Within HSE06 with independent particles, at long wavelengths, PrGaO3 (Pnma) is found to have a Δn(ω→0) (IPA on HSE06 bands) of 0.031 and a long-wavelength refractive index (HSE06-IPA) of 2.01.

CoSc7Cl12 (R-3) was studied in r2SCAN+rVV10, where its magnetization M equals 0.0 μB/atom.

Ba₂MnTeO₆ (Fm-3m) was studied in HSE06 (remark: without scattering by spins), where its lattice thermal conductivity along the a axis at 300 K from the Boltzmann transport equation with HSE06 equals 5.05 W/(m K), its BTE-calculated LTC along the b axis at 300 K using HSE06 equals 5.05 W/(m K), its phonon thermal conductivity along c at 300 K from Boltzmann transport calculations with the HSE06 hybrid functional equals 5.05 W/(m K), its average lattice thermal conductivity without isotope scattering at 300 K from the Boltzmann transport equation using HSE06 equals 5.08 W/(m K) and its maximum directional lattice thermal conductivity κ_lat at T = 300 K (BTE with HSE06 force constants) equals 5.05 W/(m K).

Within r²SCAN, Fe₇Ni₃ (C2/m) is found to have a median-to-maximum ratio of the plasma frequencies along the three principal axes of 0.99, a solar absorptivity of a planar surface of 34 %, a luminous transmittance in daylight (10 nm film) of 25 %, a plasmonic figure of merit −ε′/ε″ at 250 nm of 0.74, a R at 250 nm of 55 % and a polarised reflectance contrast ΔR at 250 nm of 1 points.

Cs2AgGaF6 (Fm-3m) was studied in HSE06+D3, where its calculated minimum direct energy gap equals 4.90 eV, its D_calc equals 5.48 g/cm3 and its energy above the convex hull of competing phases equals -36 meV/atom.

Within G₀W₀@r2SCAN (with r2SCAN's spin-orbit coupling added), SrAgTeF (P4/nmm) is found to have a calculated minimum direct band gap (G0W0+SOC) of 2.45 eV and a smallest vertical gap minus band gap by single-shot GW including spin-orbit effects of 0.00 eV.

LiAgGa (P6₃/mmc) was studied in r²SCAN, where its lowest principal value of ρe-ph at 300 K from r2SCAN with any correction for spin-orbit interaction equals 11.54 uOhm cm.

Within r²SCAN, HfZr₄C₅ (R-3m) is found to have a magnetization M of 0.0 μB/atom.